{"formula": "CoAg", "case": "(11-20) film, about 8 Å thick ({110} on the underlying cubic axes)", "xc": "PBE", "work function [eV]": 4.2}
{"formula": "HfTe2", "sg": "P-3m1", "case": "sheet, 4 layers", "xc": "optB88-vdW", "work function [eV]": 5.0}
{"formula": "(111) L12 MnZn₃ surface", "sg": "No. 221", "case": "8.8 Å slab", "xc": "PBE", "remark": "not the ground state", "work function [eV]": 4.4}
{"formula": "Si2CGe", "sg": "R3m", "case": "(11-20) surface, 6.8 Å film", "xc": "PBE", "work function [eV]": 4.5}
{"formula": "Mg3Cd", "case": "(111) film, about 8 Å thick, with Bi for the outermost Cd", "xc": "rSCAN", "work function [eV]": 3.9}
{"formula": "(100) tetragonal Ga₃SbS₄ surface", "sg": "No. 139", "case": "13.5 Å slab", "xc": "PBEsol", "work function [eV]": 4.2}
{"formula": "(001) monoclinic MnFeGe₂ surface", "sg": "No. 4", "case": "9.4 Å slab", "xc": "PBE", "work function [eV]": 4.4}
{"formula": "(110) rocksalt TiN surface", "sg": "No. 225", "case": "5.9 Å slab", "xc": "PBEsol", "work function [eV]": 3.4, "observed": "TiN (Fm-3m): work function 4.5 eV (approximate value)"}
{"formula": "orthorhombic PtSi", "sg": "Pnma", "case": "(010) surface, 9.1 Å film", "xc": "PW91", "work function [eV]": 5.0, "observed": "PtSi (Pnma): work function 5.4 eV (approximate mid-value of reported values)"}
{"formula": "CoSi2", "case": "(111) film, about 9 Å thick, with Ta for the outermost Si", "xc": "PBEsol", "work function [eV]": 3.8}
{"formula": "K", "case": "thin (0001)-oriented layer, approx. thickness 8 Å, Na instead of the outermost K", "xc": "PBE+D3(BJ)", "work function [eV]": 2.5}
{"formula": "IrCo₂Ni", "case": "thin (100)-oriented layer, film thickness ca. 10 Å, Miller indices {100} in the underlying tetragonal lattice, Al substitution at the outermost Co positions", "xc": "r2SCAN", "remark": "doubtful", "work function [eV]": 4.5}